P21/c monoclinic phase of ZrO2 with Ti dopants occupying 12.5% of cation sites, lattice-matched to the polar phase's (111) plane under -2% biaxial strain, own minimum-energy orientation, cation disorder from a single Zr28Ti4O64 SQS; r2SCAN (remark: not checked against measurements; the monoclinic phase is strongly distorted); tr(ε^S)/3 (static, relative) 26.9; out-of-plane static dielectric constant at constant strain, long axis about 55° and twofold axis about 55° off the film normal, the normal lying in its acute angle 25.7; tr(ε_∞)/3 5.03; lowest principal static dielectric constant at constant strain 17.8; median principal value of the static relative permittivity tensor, constant strain 28.1; greatest principal value of the static relative permittivity tensor at zero strain change 34.9
La/Ta co-doped tetragonal Hf0.5Zr0.5O2 (P42/nmc) with 12.5% La and 12.5% Ta on the cation sites, zero stress, one Hf12Zr12La4Ta4O64 special quasirandom structure (SQS); HSE06 (remark: the same calculation in r2SCAN+rVV10 missed its lab check; the tetragonal cell is distorted, and is tetragonal only on average); tr(ε^S)/3 (static, relative) 28.6; lowest principal static dielectric constant at constant strain 20.2; median principal value of the static relative permittivity tensor, constant strain 30.7; greatest principal value of the static relative permittivity tensor at zero strain change 34.9
Hf0.5Zr0.5O2:(Nb,N) in the polar Pca2₁ phase, 6.25% cation-site Nb and 3.12% anion-site N, zero stress, one Hf15Zr15Nb2O62N2 special quasirandom structure (SQS); PBEsol; tr(ε^S)/3 (static, relative) 25.6; static relative permittivity ε_r along the long axis a at constant strain 21.8; low-frequency dielectric constant along [010], clamped cell 28.1; static dielectric constant along the polar c axis at fixed strain 26.8
P21/c HfO2 co-doped with 6.25% Ta on the cation sublattice and 3.12% N on the anion sublattice, zero stress, one Hf30Ta2O62N2 special quasirandom structure (SQS); LDA; tr(ε^S)/3 (static, relative) 18.1; lowest principal static dielectric constant at constant strain 14.6; median principal value of the static relative permittivity tensor, constant strain 19.2; greatest principal value of the static relative permittivity tensor at zero strain change 20.6
tetragonal (P42/nmc) Hf0.5Zr0.5O2, clamped to the polar phase's (011) plane at +1% biaxial strain, in its own lowest orientation, one quasi-random Hf16Zr16O64 cell; LDA (remark: the same calculation in r2SCAN+rVV10 missed its lab check; linear only in small fields; functionals disagree widely); tr(ε^S)/3 (static, relative) 96.1; clamped out-of-plane static dielectric constant with the c axis lying in the film plane 61.7; lowest principal static dielectric constant at constant strain 18.4; median principal value of the static relative permittivity tensor, constant strain 61.7; greatest principal value of the static relative permittivity tensor at zero strain change 208.3
P21/c Hf0.5Zr0.5O2 with 3.12% of the cations replaced by Ba, charge-balanced by O vacancies at 1.56% site concentration, lattice-matched to the polar phase's (001) plane under -1% biaxial strain, own minimum-energy orientation, cation disorder from a single Zr16Hf15BaO63 SQS; LDA (remark: not checked against measurements); tr(ε^S)/3 (static, relative) 18.2; static permittivity normal to the film at fixed strain, with its long axis along the film's normal and its twofold axis in the film's plane 15.6; tr(ε_∞)/3 5.17; lowest principal static dielectric constant at constant strain 15.2; median principal value of the static relative permittivity tensor, constant strain 19.5; greatest principal value of the static relative permittivity tensor at zero strain change 20.1
lanthanum and silicon co-doped monoclinic Hf0.5Zr0.5O2 (P21/c) on 12.5% and 6.25% of cation sites respectively, with 3.12% of O sites vacant for charge compensation, zero stress, one Hf13Zr13La4Si2O62 special quasirandom structure (SQS); r2SCAN; tr(ε^S)/3 (static, relative) 20.0; lowest principal static dielectric constant at constant strain 17.8; median principal value of the static relative permittivity tensor, constant strain 19.8; greatest principal value of the static relative permittivity tensor at zero strain change 22.3
tetragonal (P42/nmc) Hf0.5Zr0.5O2 with Y on 12.5% of the cation sites and compensating vacancies on 3.12% of the O sites, clamped to the polar phase's (001) plane at +2% biaxial strain, in its own lowest orientation, one quasi-random Hf14Zr14Y4O62 cell; r2SCAN (remark: the same calculation in r2SCAN+rVV10 missed its lab check; the tetragonal cell is distorted, and is tetragonal only on average); tr(ε^S)/3 (static, relative) 31.0; clamped out-of-plane static dielectric constant with the c axis lying in the film plane 33.9; lowest principal static dielectric constant at constant strain 23.6; median principal value of the static relative permittivity tensor, constant strain 33.2; greatest principal value of the static relative permittivity tensor at zero strain change 36.2
perovskite cell of 8 SrTiO3 units with 3 of its strontium atoms replaced by calcium, one quasi-random cell, stress-free, space group Pm, pseudocubic axes a ≤ b ≤ c, single domain at 0 K and fixed strain; r2SCAN+rVV10 with PBEsol's Born charges and ε∞ (remark: this method missed its lab check; the perovskite cell's tilts and polarity may come from its cation order; a very soft mode makes the permittivity uncertain along one axis; the cell is polar, so this may be a frozen ferroelectric's response; omits the quantum motion that keeps real SrTiO3 non-polar); directionally averaged static relative permittivity ε_r 262; ε_a(0) 485; b-axis static dielectric constant 194; c-axis static dielectric constant 107
Al,Ta-codoped polar orthorhombic ZrO2 (Pca2₁) with 3.12% Al and 3.12% Ta on the cation sites, zero stress, one Zr30AlTaO64 special quasirandom structure (SQS); LDA; tr(ε^S)/3 (static, relative) 24.9; static relative permittivity ε_r along the long axis a at constant strain 21.2; low-frequency dielectric constant along [010], clamped cell 27.1; static dielectric constant along the polar c axis at fixed strain 26.5
tetragonal (P42/nmc) Hf0.5Zr0.5O2 with V on 6.25% of the cation sites and N on 3.12% of the anion sites, stress-free, one quasi-random Hf15Zr15V2O62N2 cell; r2SCAN+rVV10 (remark: this method missed its lab check; the cell is held, and may deform if free); tr(ε^S)/3 (static, relative) 56.9; lowest principal static dielectric constant at constant strain 19.7; median principal value of the static relative permittivity tensor, constant strain 62.1; greatest principal value of the static relative permittivity tensor at zero strain change 88.9
polar Pca2₁ HfO2 containing In on 6.25% of cation sites together with compensating O-site vacancies on 1.56% of O sites, (001) film, equibiaxial strain +2%, one SQS realization, cell contents Hf30In2O63; PBEsol (remark: not checked against measurements); tr(ε^S)/3 (static, relative) 24.4; film k value (static, out-of-plane, fixed strain) 24.6; tr(ε_∞)/3 5.10; static relative permittivity ε_r along the long axis a at constant strain 20.9; low-frequency dielectric constant along [010], clamped cell 27.6; static dielectric constant along the polar c axis at fixed strain 24.6
polar orthorhombic (Pca21) HfO2 with Sc on 6.25% of the cation sites, compensating vacancies on 1.56% of the O sites and uncompensated vacancies on 3.12% of the O sites, stress-free, one quasi-random Hf30Sc2O61 cell; r2SCAN (remark: not checked against measurements); tr(ε^S)/3 (static, relative) 21.7; tr(ε_∞)/3 5.03; static relative permittivity ε_r along the long axis a at constant strain 19.3; low-frequency dielectric constant along [010], clamped cell 23.0; static dielectric constant along the polar c axis at fixed strain 22.9
Ruddlesden-Popper phase Sr3Ti2O7, monodomain I4/mmm phase under (001) epitaxial strain of 0%, referred to ideal Ruddlesden-Popper axes a ≤ b, fixed-strain response at 0 K; r2SCAN+rVV10 with PBEsol's Born charges and ε∞ (remark: this method missed its lab check); directionally averaged static relative permittivity ε_r 101; static out-of-plane permittivity 27.9; ε_a(0) 138; b-axis static dielectric constant 138; c-axis static dielectric constant 27.9
(Ga, Ta) co-doped monoclinic ZrO2 (P21/c) with 12.5% Ga and 12.5% Ta on the cation sites, zero stress, one Zr24Ga4Ta4O64 special quasirandom structure (SQS); r2SCAN+rVV10; tr(ε^S)/3 (static, relative) 20.7; lowest principal static dielectric constant at constant strain 17.2; median principal value of the static relative permittivity tensor, constant strain 21.4; greatest principal value of the static relative permittivity tensor at zero strain change 23.5
polar orthorhombic (Pca21) HfO2 with Sr on 6.25% of the cation sites and compensating vacancies on 3.12% of the O sites, (001) film at +2% biaxial strain, one quasi-random Hf30Sr2O62 cell; LDA (remark: not checked against measurements); tr(ε^S)/3 (static, relative) 23.3; film k value (static, out-of-plane, fixed strain) 23.7; tr(ε_∞)/3 5.03; static relative permittivity ε_r along the long axis a at constant strain 21.2; low-frequency dielectric constant along [010], clamped cell 25.0; static dielectric constant along the polar c axis at fixed strain 23.7
tetragonal P42/nmc phase of Hf0.5Zr0.5O2 with La (6.25% of cation sites) and Ge (3.12% of cation sites), charge-balanced by vacancies on 1.56% of the O sublattice, zero stress, one Zr15Hf14La2GeO63 special quasirandom structure (SQS); PBEsol (remark: the same calculation in r2SCAN+rVV10 missed its lab check); tr(ε^S)/3 (static, relative) 40.7; lowest principal static dielectric constant at constant strain 23.6; median principal value of the static relative permittivity tensor, constant strain 45.7; greatest principal value of the static relative permittivity tensor at zero strain change 52.8
P42/nmc tetragonal modification of HfO2, on a (101) polar-phase template at +2% epitaxial strain, each phase in its own minimum-energy orientation; LDA (remark: the same calculation in r2SCAN+rVV10 missed its lab check; the tetragonal cell is distorted, and is tetragonal only on average); tr(ε^S)/3 (static, relative) 33.2; clamped out-of-plane static dielectric constant, with the fourfold axis tilted about 45° from the normal 27.7; lowest principal static dielectric constant at constant strain 19.0; median principal value of the static relative permittivity tensor, constant strain 37.6; greatest principal value of the static relative permittivity tensor at zero strain change 42.8
tetragonal P42/nmc phase of HfO2 with La (3.12% of cation sites) and Gd (3.12% of cation sites), charge-balanced by vacancies on 1.56% of the O sublattice, zero stress, one Hf30LaGdO63 special quasirandom structure (SQS); r2SCAN (remark: the same calculation in r2SCAN+rVV10 missed its lab check; the tetragonal cell is distorted, and is tetragonal only on average); tr(ε^S)/3 (static, relative) 30.8; lowest principal static dielectric constant at constant strain 21.9; median principal value of the static relative permittivity tensor, constant strain 31.9; greatest principal value of the static relative permittivity tensor at zero strain change 38.6
tetragonal polymorph of HfO2 (P42/nmc) with silicon replacing 6.25% of the host cations, lattice-matched to the polar phase's (001) plane under -1% biaxial strain, own minimum-energy orientation, cation disorder from a single Hf30Si2O64 SQS; r2SCAN (remark: the same calculation in r2SCAN+rVV10 missed its lab check; the tetragonal cell is distorted, and is tetragonal only on average); tr(ε^S)/3 (static, relative) 30.1; clamped out-of-plane static dielectric constant with the c axis lying in the film plane 33.0; lowest principal static dielectric constant at constant strain 18.9; median principal value of the static relative permittivity tensor, constant strain 31.9; greatest principal value of the static relative permittivity tensor at zero strain change 39.4
rutile-type TiO2 with 2 substitutional Y on the Ti sublattice and 1 vacancy on the O sublattice per 8-formula-unit cell, single-domain (110) thin film coherent with IrO2, at 0 K and constant strain, energetically preferred among sampled configurations, P1 structure, axes a ≤ b of the rutile parent cell; LDA (remark: the same calculation in r2SCAN+rVV10 missed its lab check; the rutile cell is partly reconstructed; functionals disagree on how polar it is; for one orientation of the dopants; the cell is polar, so this may be a frozen ferroelectric's response; undoped rutile TiO2 comes out much too soft); directionally averaged static relative permittivity ε_r 33.0; static out-of-plane permittivity 17.0; ε_a(0) 28.2; b-axis static dielectric constant 32.1; c-axis static dielectric constant 38.5
tetragonal polymorph of HfO2 (P42/nmc) with titanium replacing 9.38% of the host cations, zero stress, one Hf29Ti3O64 special quasirandom structure (SQS); r2SCAN+rVV10 (remark: this method missed its lab check; the tetragonal cell is distorted, and is tetragonal only on average; the cell is held, and may deform if free; linear only in small fields); tr(ε^S)/3 (static, relative) 47.2; lowest principal static dielectric constant at constant strain 18.2; median principal value of the static relative permittivity tensor, constant strain 53.2; greatest principal value of the static relative permittivity tensor at zero strain change 70.3
P21/c monoclinic phase of ZrO2 with Ti dopants occupying 6.25% of cation sites, zero stress, one Zr30Ti2O64 special quasirandom structure (SQS); PBEsol; tr(ε^S)/3 (static, relative) 21.8; lowest principal static dielectric constant at constant strain 17.4; median principal value of the static relative permittivity tensor, constant strain 22.7; greatest principal value of the static relative permittivity tensor at zero strain change 25.2
Y,Mo-codoped polar orthorhombic ZrO2 (Pca2₁) with 12.5% Y and 6.25% Mo on the cation sites, zero stress, one Zr26Y4Mo2O64 special quasirandom structure (SQS); r2SCAN; tr(ε^S)/3 (static, relative) 27.8; static relative permittivity ε_r along the long axis a at constant strain 21.6; low-frequency dielectric constant along [010], clamped cell 30.5; static dielectric constant along the polar c axis at fixed strain 31.2
tetragonal P42/nmc phase of ZrO2 with Y (6.25% of cation sites) and Sc (6.25% of cation sites), charge-balanced by vacancies on 3.12% of the O sublattice, zero stress, one Zr28Y2Sc2O62 special quasirandom structure (SQS); r2SCAN (remark: the same calculation in r2SCAN+rVV10 missed its lab check); tr(ε^S)/3 (static, relative) 41.0; lowest principal static dielectric constant at constant strain 26.4; median principal value of the static relative permittivity tensor, constant strain 34.4; greatest principal value of the static relative permittivity tensor at zero strain change 62.4
ZrO2 in the polar orthorhombic Pca2_1 phase, film orientation (101), biaxial strain ε = -2%; PBEsol (remark: not checked against measurements); tr(ε^S)/3 (static, relative) 25.1; film k value (static, out-of-plane, fixed strain) 25.7; tr(ε_∞)/3 5.53; static relative permittivity ε_r along the long axis a at constant strain 22.0; low-frequency dielectric constant along [010], clamped cell 26.0; static dielectric constant along the polar c axis at fixed strain 27.2
defective CaTiO3 (perovskite, 8 f.u. cell, 1 Ti vacancy + 2 O vacancies), most stable configuration found, fully relaxed, P1 symmetry, pseudocubic a ≤ b ≤ c, clamped single-domain values at 0 K; r2SCAN+rVV10 with PBEsol's Born charges and ε∞ (remark: this method missed its lab check; the cell is polar, so this may be a frozen ferroelectric's response; r2SCAN+rVV10 overestimates undoped CaTiO3's permittivity); directionally averaged static relative permittivity ε_r 77.8; ε_a(0) 63.8; b-axis static dielectric constant 69.9; c-axis static dielectric constant 99.8
monoclinic (P21/c) Hf0.5Zr0.5O2 with Er on 6.25% of the cation sites and compensating vacancies on 1.56% of the O sites, clamped to the polar phase's (001) plane at 0% biaxial strain, in its own lowest orientation, one quasi-random Hf15Zr15Er2O63 cell; LDA (remark: not checked against measurements); tr(ε^S)/3 (static, relative) 17.9; static permittivity normal to the film at fixed strain, with its long axis along the film's normal and its twofold axis in the film's plane 15.3; tr(ε_∞)/3 5.07; lowest principal static dielectric constant at constant strain 15.0; median principal value of the static relative permittivity tensor, constant strain 19.0; greatest principal value of the static relative permittivity tensor at zero strain change 19.8
Zn-doped, O-deficient tetragonal ZrO2 (P42/nmc) with Zn on 3.12% of cation sites and compensating vacancies on 1.56% of O sites, lattice-matched to the polar phase's (001) plane under -2% biaxial strain, own minimum-energy orientation, cation disorder from a single Zr31ZnO63 SQS; r2SCAN (remark: the same calculation in r2SCAN+rVV10 missed its lab check); tr(ε^S)/3 (static, relative) 51.2; mechanically clamped static dielectric constant in the film's thickness direction, with the fourfold axis in that direction 18.6; lowest principal static dielectric constant at constant strain 18.6; median principal value of the static relative permittivity tensor, constant strain 58.8; greatest principal value of the static relative permittivity tensor at zero strain change 76.3
polar orthorhombic (Pca21) HfO2 with N on 3.12% of the anion sites and F on 3.12% of the anion sites, fully relaxed Hf32O60N2F2 supercell; LDA; tr(ε^S)/3 (static, relative) 20.9; static relative permittivity ε_r along the long axis a at constant strain 19.0; low-frequency dielectric constant along [010], clamped cell 22.3; static dielectric constant along the polar c axis at fixed strain 21.3
tetragonal (P42/nmc) ZrO2 with Ba on 3.12% of the cation sites and compensating vacancies on 1.56% of the O sites, clamped to the polar phase's (111) plane at +1% biaxial strain, in its own lowest orientation, one quasi-random Zr31BaO63 cell; r2SCAN (remark: the same calculation in r2SCAN+rVV10 missed its lab check; the tetragonal cell is distorted, and is tetragonal only on average); tr(ε^S)/3 (static, relative) 35.8; clamped out-of-plane static dielectric constant, with the fourfold axis tilted about 55° from the normal 31.8; lowest principal static dielectric constant at constant strain 22.8; median principal value of the static relative permittivity tensor, constant strain 36.3; greatest principal value of the static relative permittivity tensor at zero strain change 48.2
polar Pca2₁ Hf0.5Zr0.5O2 containing Y on 6.25% of cation sites together with compensating O-site vacancies on 1.56% of O sites, (001) film, equibiaxial strain -2%, one SQS realization, cell contents Hf15Zr15Y2O63; PBEsol (remark: not checked against measurements); tr(ε^S)/3 (static, relative) 22.8; film k value (static, out-of-plane, fixed strain) 25.1; tr(ε_∞)/3 5.25; static relative permittivity ε_r along the long axis a at constant strain 19.7; low-frequency dielectric constant along [010], clamped cell 23.6; static dielectric constant along the polar c axis at fixed strain 25.1